Calculations on Pu3Br7F in Cm with r2SCAN+rVV10 yield an electric field gradient Vzz at F of -2.98 ×10²¹ V/m² and an asymmetry parameter of the electric field gradient at F of 0.01.
With r²SCAN, we obtain for monoclinic Y3Au3Ga8 in C2/m, no. 12 a C_abs/V of a small sphere in water (400–700 nm) of 12 μm²/μm³ and a C_abs/V of a small sphere in water (700–1350 nm) of 4.2 μm²/μm³.
Calculations on monoclinic Y3CuZn3 in C2/m, no. 12 with r²SCAN yield an unscreened Drude plasma frequency ħω_p of 2.51 eV, a minimum unscreened ħω_p over polarizations of 1.97 eV, a position of the lowest plasmon resonance of 12.74 eV, a −Re(ε)/Im(ε) at a wavelength of 633 nm of 0.52, a solar absorptance αs (opaque) of 38 % and a light transmittance τv of a 10 nm layer of 34 %.
Calculations on BaSrAgGe3 in Fmmm with r²SCAN yield a Ba 5d PDOS at EF (states/eV/Ba atom) of 0.14, a Sr 4d PDOS at EF (states/eV/Sr atom) of 0.19, an Ag 4d PDOS at EF (states/eV/Ag atom) of 0.012, a Ge 4s PDOS at EF (states/eV/Ge atom) of 0.003 and a Ge 4p PDOS at EF (states/eV/Ge atom) of 0.13.